Simulation summary

bare non-crystalline Al2O3, surface Al atom (bonded to 4 O, and to C of the adsorbate; 0.9 Å below the adsorbate-free surface's top heavy atom) beside reacted AlMe3 (split into C2H6Al (on Al and O) and CH3 (on Al)), surface concentration Γ = 0.90 nm⁻² by r2SCAN on r2SCAN+rVV10 geometries (remark: one small patch, and a learned potential made the glass; other products may be lower) -> atoms-in-molecules (AIM) charge on Al in the ground state 2.44 e, final-state partial charge on Al from Bader analysis, including the charge of the core hole 2.76 e
bare, unpassivated (10-10) AlN, surface Al atom (bonded to 4 N, and to Ga of the adsorbate; 1.0 Å below the adsorbate-free surface's top heavy atom) beside reacted GaMe3 (split into CH3Ga (on Al and N) and 2 × CH3 (on Al)), surface concentration Γ = 1.08 nm⁻² by r2SCAN on r2SCAN+rVV10 geometries (remark: other products may be lower) -> atoms-in-molecules (AIM) charge on Al in the ground state 2.40 e, final-state partial charge on Al from Bader analysis, including the charge of the core hole 2.70 e